[r2SCAN+rVV10 on rescaled rev-vdW-DF2 geometries] Hf in place of one Ru atom 4.2 Å below the Ru/Si-terminated CsCl-type RuSi(110) surface (remark: the same calculation in rev-vdW-DF2 missed its lab check on pure metals): substitution energy (Hf taken from solid Hf, Ru returned to solid Ru) = 2.02 eV
[optB88-vdW//rev-vdW-DF2] elementary step SiH* → H* + Si* on the (111) surface of NiSi terminated by both Ni and Si (remark: not checked against measurements): reaction energy (each species adsorbed separately) = -0.27 eV
[LDA] cation–anion codoped Pca2₁ ZrO2 (La on 12.5% of cation sites, F on 6.25% of anion sites), zero external stress, one Zr28La4O60F4 SQS supercell, one domain, index 1 for the long axis and 3 for the polar axis, pointing along P relative to fluorite (remark: not checked against measurements): elastic constant C11 = 336 GPa, elastic constant C22 = 347 GPa, elastic constant C33 = 358 GPa, elastic constant C23 = 140 GPa, elastic constant C13 = 128 GPa, elastic constant C12 = 143 GPa
[ωB97X-D3(BJ)] gaseous SbCl, name: antimony monochloride: zero-point energy = 0.024 eV, harmonic wavenumber = 388 cm-1